First-principles data

Q: What does r2SCAN-D4/SMD//B3LYP-D4 give for aqueous-phase scission of the gallium–nitrogen bond in Ga(OH)2(H2O)-NHGa(OH)2(H2O) (a molecular model for GaN) by the HF2⁻ ion (3 additional explicit water molecules, 1 M etchant, pathway in which the metal first binds the incoming group) (remark: this method missed its lab check; includes the metal's uptake of water; the metal may hold too few waters; forms with a further bridge, which can be much lower, were left out)?
A: The free energy of the product complex with respect to the isolated reactants at 25 °C is -57.6 kJ mol⁻¹.

Task: estimate the PBE0-D3(BJ)/SMD//B3LYP-D4 result for Al–Sb bond cleavage in Al(OH)2(H2O)-SbH2 (a cluster model of AlSb) by H3PO4 in aqueous solution (3 additional explicit water molecules, 1 M etchant, pathway in which the metal first binds the incoming group) (remark: this method missed its lab check; includes the metal's uptake of water; the metal may hold too few waters).
Answer: free energy of the product complex with respect to the isolated reactants at 25 °C -93.2 kJ mol⁻¹

Task: estimate the r2SCAN-D4/SMD//B3LYP-D4 result for the Si–N bond-breaking reaction between H3PO4 and Si(NH2)2-NH in the Si3N4 model ring Si(NH2)2NH(SiH2NH)3 under aqueous conditions (3 extra explicit H2O, [etchant] = 1 M, associative pathway) (remark: this method missed its lab check).
Answer: free energy of the product complex with respect to the isolated reactants at 25 °C -103.9 kJ mol⁻¹

Task: estimate the PBE0-D3(BJ)/SMD//B3LYP-D4 result for aqueous-phase scission of the silicon–oxygen bond in Si(OSiH3)3-OSiH3 (a molecular model for SiO2) by the H2F3⁻ ion (3 extra explicit H2O, [etchant] = 1 M, associative pathway) (remark: this method missed its lab check).
Answer: free energy of the product complex with respect to the isolated reactants at 25 °C 43.2 kJ mol⁻¹

Q: What does r2SCAN-D4/SMD//B3LYP-D4 give for the aqueous etch step in which the Si-O bond of the Zr-silicate cluster SiF3-OZr(OH)3 is acid-hydrolyzed with H3O⁺ (3 extra explicit H2O, [etchant] = 1 M, associative pathway) (remark: this method missed its lab check; includes the metal's uptake of water; the metal may hold too few waters; forms with a further bridge, which can be much lower, were left out)?
A: The free energy of the product complex with respect to the isolated reactants at 25 °C is -32.5 kJ mol⁻¹.

Q: What does PBE0-D3(BJ)/SMD//B3LYP-D4 give for the aqueous cleavage of the Si-Si bond of SiF-Si across the dimer of a nine-atom cage cut from Si(100) and capped with H (a cluster model of silicon) by water (in neat water with 3 additional explicit waters, associative route) (remark: this method missed its lab check)?
A: The free energy of the product complex with respect to the isolated reactants at 25 °C is -61.8 kJ mol⁻¹.

Task: estimate the LC-ωPBE-D3(BJ)/SMD//B3LYP-D4 result for the aqueous cleavage of the Si-O bond of Si(OH)3-OAs(OH)2 (a cluster model of arsenic-doped oxide) by HF with H3PO4 (3 further explicit waters, etchant at 1 mol/L, its parts already together, associative path) (remark: this method missed its lab check).
Answer: free energy of the product complex with respect to the isolated reactants at 25 °C -3.3 kJ mol⁻¹

Task: estimate the ωB97M-V/SMD//B3LYP-D4 result for the Ge–Si bond-breaking reaction in the etching of SiGe by aqueous OH⁻ with N(CH3)4⁺, modeled by the GeH(OH)2-SiH3 cluster (associative route in 1 M pre-associated etchant with 3 extra explicit solvent waters) (remark: this method missed its lab check).
Answer: free energy of the product complex with respect to the isolated reactants at 25 °C -27.6 kJ mol⁻¹

Task: estimate the r2SCAN-D4/SMD//B3LYP-D4 result for the aqueous-phase reaction of OH⁻ with Si(SiH3)2(OH)-SiH3 (Si cluster model) that breaks the Si-Si bond (4 extra explicit H2O, [etchant] = 1 M, associative pathway) (remark: this method missed its lab check).
Answer: free energy of the product complex with respect to the isolated reactants at 25 °C -97.1 kJ mol⁻¹

Q: What does LC-ωPBE-D3(BJ)/SMD//B3LYP-D4 give for Hf–O bond cleavage in Hf(OH)2F-OHf(OH)3 (a cluster model of HfO2) by H3PO4 in aqueous solution (3 additional explicit water molecules, 1 M etchant, pathway in which the metal first binds the incoming group) (remark: this method missed its lab check; includes the metal's uptake of water; the metal may hold too few waters; forms with a further bridge, which can be much lower, were left out)?
A: The free energy of the product complex with respect to the isolated reactants at 25 °C is -126.7 kJ mol⁻¹.

Q: What does ωB97M-V/SMD//B3LYP-D4 give for Hf-O bond scission in Hf(OSiH3)2(OH)-OSiH3 (Hf silicate cluster model) by H2O2 in water without O-O bond cleavage (3 additional explicit water molecules, 1 M etchant, pathway in which the metal first binds the incoming group) (remark: this method missed its lab check; includes the metal's uptake of water; the metal may hold too few waters; forms with a further bridge, which can be much lower, were left out)?
A: The free energy of the product complex with respect to the isolated reactants at 25 °C is -24.4 kJ mol⁻¹.

Q: What does LC-ωPBE-D3(BJ)/SMD//B3LYP-D4 give for the aqueous cleavage of the Si-O bond of Si(OH)3-OB(OH)3⁻ (a cluster model of borosilicate glass) by H3PO4 with H3O⁺ (3 further explicit waters, etchant at 1 mol/L, its parts already together, associative path) (remark: this method missed its lab check)?
A: The free energy of the product complex with respect to the isolated reactants at 25 °C is -26.7 kJ mol⁻¹.